Computed values

With HSE, we obtain for CaO<sub>5</sub>Ti<sub>2</sub> in P-1 (remark: doubtful: it includes the strain energy of another functional's geometry) a formation energy of -3.27 eV per atom.
Calculations on ClIPSbSr<sub>4</sub> in P1 with WC (remark: doubtful: it includes the strain energy of another functional's geometry) yield a formation energy of -1.63 eV per atom.
With HSE, we obtain for AgIrNi<sub>6</sub> in P4/mmm a formation energy of 0.08 eV per atom.
Calculations on NiPdSn<sub>2</sub> in P4mm with HSE (remark: doubtful: it includes the strain energy of another functional's geometry) yield a formation energy of -0.34 eV per atom.